Task: estimate the r²SCAN result for Fr3At2IBr3Cl3 (space group Cm, no. 8).
Answer: V/N 41 A^3/atom

Q: What does r2SCAN+D3(BJ) give for VSSe (space group P3m1)?
A: The V/N is 19 A^3/atom.

Task: estimate the SOGGA result for CaMgAgEu (space group F-43m, no. 216) (remark: not the ground state).
Answer: V/N 27 A^3/atom

Q: What does PET-OMat-S+D3(BJ) (machine-learned potential) give for MgZnO2 (space group P-3m1, no. 164) (at a pressure of 5 GPa)?
A: The V/N is 9 A^3/atom.